DFT results

* AlCa2Ir2 (space group C2/c), 193Ir Mössbauer spectroscopy: r2SCAN quadrupolar splitting for Ir -5.14 mm/s, V_zz at the Ir nucleus -33.0 ×10²¹ V/m², EFG asymmetry parameter η at the Ir site 0.24
* MgEr on top of Cd2SeTe(001): r²SCAN with HSE06 band edges (remark: this method failed its lab check; 4f levels left out) n-type barrier height -0.36 eV
* B-O5Ta2 (space group C2/c), vanadium incorporated on the Ta sublattice: DD-RSH-CAM zero-phonon energy for hole capture at a centre of charge -2 3.35 eV, Franck–Condon relaxation energy on hole trapping by the -2 charge state 1.36 eV, mean phonon energy E_ph for capture of a hole by the -2 charge state 84 meV, Huang–Rhys factor (lower bound) for hole capture in the -2 charge state 16.2, classical activation barrier to radiationless hole capture at a centre of charge -2 0.72 eV, photoluminescence peak energy for radiative recombination of a valence-band hole with the defect in charge state -2 1.99 eV
* CuIrNiSr (space group R3m): r2SCAN V_zz at the Ir nucleus 5.36 ×10²¹ V/m², EFG asymmetry parameter η at the Ir site 0.00, Ir quadrupolar coupling constant C_Q (absolute value) 106 MHz, highest nuclear quadrupole resonance frequency of iridium 52.8 MHz